DFT results

We ran r²SCAN + defect scattering theory on interstitial B next to a vacancy of Ta in TaSi2 (P6222) (in a hole beside the vacant site) (remark: not checked against measurements) and found that its isotropic average of the dilute-limit defect resistivity per at.% is 75.9 μΩ cm per at.%, its a-axis residual resistivity per atomic percent in the dilute limit is 91.6 μΩ cm per at.% and its Δρ<sub>0</sub>,c per at.% in the dilute limit is 44.5 μΩ cm per at.%.